First-principles data

When the etch step (*O)3Si(OH) + HCl(g) → (*O)2SiCl(OH) + *OH (HCl breaking the Si-O back bond) on a-SiO2 slab carrying 1.4 free OH per nm² of surface (at the Si that starts bonded to O at 1.62, O at 1.64, O at 1.64 and O at 1.66 Å, whose 1.66 Å bond breaks, 1.45 nm² cell) is calculated with r2SCAN+rVV10 (remark: one patch of a glass that a learned potential made; one site of one small amorphous model; other bonds change too; the surface is metastable, as it has a lower form), the Si-Cl distance at the transition state (a bond that the reaction forms) is 2.61 Å, the O-H distance at the transition state (a bond that the reaction forms) is 1.02 Å, the Cl-H distance at the transition state (a bond that the reaction breaks) is 1.83 Å and the Si-O distance at the transition state (a bond that the reaction breaks) is 2.03 Å.

We ran r2SCAN+rVV10 on the etch step (*Si)2(*SiCl)Si• + BCl3(g) → (*Si)2(*SiCl)SiCl + BCl2(g) (the dangling bond taking Cl from BCl3) on Si(100) 2×1 with both atoms of every dimer bearing one Cl (1.18 nm² cell) and found that its Si-Cl distance at the transition state (a bond that the reaction forms) is 2.15 Å, its Cl-B distance at the transition state (a bond that the reaction breaks) is 2.34 Å and its lower bound on the transition state's imaginary frequency is 208 cm-1.